Simulation summary

HSE06 run on Mg4TeSe3 (I-42m, tetragonal) finished: theoretical Eg^dir = 3.30 eV